Computed values

- CeBe3Ta4O12 (cerium beryllium tantalum oxide) (space group P-1, no. 2): r2SCAN+U volume 10.3 Å³ per atom
- cubic SrMnO3: r2SCAN+U+rVV10 density 5.83 g/cm³, energy above competing phases 31 meV/atom
- PaRhAs (protactinium rhodium arsenide) (space group P6_3/mmc, no. 194): r2SCAN volume 19.6 Å³ per atom
- LiGaSi2O6 (space group C2): r2SCAN calculated least direct gap 5.51 eV
- LiCr2F6 (space group Pc): r2SCAN energy above competing phases 19 meV/atom
- Ne2MoS2 (space group P-3m1, no. 164): r2SCAN+rVV10 calculated band gap 1.34 eV
- Li5BiS4 (space group P21/m): r2SCAN+rVV10 formation energy -1.22 eV per atom
- KAg2AsO4 (space group I-42m, no. 121): HSE06 calculated band gap 1.80 eV
- Na3MgNi4O8 (space group P2/m): r2SCAN density 4.95 g/cm³, energy above competing phases 22 meV/atom, cohesive energy 4.44 eV/atom
- Ti2Mn4Pd2Au intermetallic (space group I4/mmm, no. 139): r2SCAN density 8.69 g/cm³, energy above competing phases 30 meV/atom, cohesive energy 4.15 eV/atom, states at Fermi level 0.46 per eV per atom
- B5P3S3 (space group Pmm2): r2SCAN volume 12.8 Å³ per atom
- Cs2NaLuCl6 (space group R-3m): HSE06 calculated band gap 6.86 eV
- K2NiCoCl6 (potassium nickel cobalt chloride) (space group P4/mmm, no. 123): r2SCAN+U+rVV10 calculated least direct gap 2.73 eV
- MnTcO4 (manganese technetium oxide) (space group I4_1md, no. 109): r2SCAN+U volume 10.6 Å³ per atom
- FeNiSi2 (iron nickel silicide) (space group P2_1, no. 4): r2SCAN formation energy -0.38 eV per atom
- RuMoF6 (ruthenium molybdenum fluoride) (space group Fm-3m, no. 225): r2SCAN+U volume 16.5 Å³ per atom